Task: estimate the HSE06 + spin-orbit coupling result for Si0.28125Ge0.71875/Si0.90625Ge0.09375 on Si0.90625Ge0.09375(001).
Answer: electron barrier from the first layer into the second layer -0.246 eV, hole barrier from the first layer into the second layer 0.652 eV, theoretical band gap Eg of the first layer 0.675 eV and theoretical band gap Eg of the second layer 1.08 eV

Task: estimate the r²SCAN+rVV10 result for a P6₃mc InN(0001)B/R-3m Sb₂Te₃(0001) stack, fit 2.
Answer: ideal work of separation (W_sep) 0.518 J/m2, smallest cross-interface atomic separation 2.97 Å and interface dipole potential step ΔV 0.805 eV